DFT results

We ran PET-OMAD-S (machine-learned potential) on KPSn (No. 194) (remark: without LO-TO splitting) and found that its highest zone-center phonon is 242 cm⁻¹.